Computed values

## monoclinic O6 Sn1 V2 (Cm, monoclinic)
hybrid DFT (HSE06) results
remark: doubtful: the cell and its end members may not have kept one structure
E_mix (ref. SnO2 and VO2, both C2/m): 9.233 meV per atom